Simulation summary

1. the gas-phase ion-pair formation e⁻ + InCl2(iPr-amd) → InCl2⁻ + iPr-amd⁺ (rearranged) + e⁻, iPr-amd: N,N'-diisopropylacetamidinato: ωB97M-V//ωB97X-D3(BJ) (remark: not checked against measurements) thermodynamic threshold energy at 0 K 5.89 eV
2. gas-phase dissociative electron attachment e⁻ + YEt2(NH2) → YEt2⁻ (rearranged) + NH2: CCSD(T)//ωB97X-D3(BJ) (remark: not checked against measurements) thermodynamic threshold energy at 0 K 3.29 eV
3. gas-phase dissociative electron attachment e⁻ + SnCl2(OMe2) → SnCl(OMe2) + Cl⁻: CCSD(T)//ωB97X-D3(BJ) (remark: not checked against measurements) thermodynamic threshold energy at 0 K 0.59 eV
4. gas-phase dissociative electron attachment e⁻ + HfCp(NH2)2 → Hf(NH2)2 + Cp⁻: CCSD(T)//ωB97X-D3(BJ) (remark: not checked against measurements; the spin-orbit correction may lower a closed shell slightly too much) thermodynamic threshold energy at 0 K 2.39 eV
5. gas-phase dissociative electron attachment e⁻ + ScCp2(SH) → ScCp(SH) + Cp⁻: ωB97M-V//ωB97X-D3(BJ) (remark: not checked against measurements) thermodynamic threshold energy at 0 K 2.53 eV
6. gas-phase ion-pair formation e⁻ + Sn(iPr)(NMe2) → Sn(iPr)⁻ + NMe2⁺ (rearranged) + e⁻: ωB97M-V//ωB97X-D3(BJ) (remark: not checked against measurements) thermodynamic threshold energy at 0 K 7.49 eV
7. gas-phase ion-pair formation e⁻ + RuH(iPr-amd)(CO)2 → RuH(iPr-amd)(CO)⁻ + CO⁺ + e⁻, iPr-amd: N,N'-diisopropylacetamidinato: r2SCAN-D4//ωB97X-D3(BJ) (remark: not checked against measurements) thermodynamic threshold energy at 0 K 14.88 eV
8. the gas-phase dissociative electron attachment e⁻ + GeCl3(O2CH) → GeCl2(O2CH) + Cl⁻: CCSD(T)//ωB97X-D3(BJ) (remark: not checked against measurements) thermodynamic threshold energy at 0 K 0.34 eV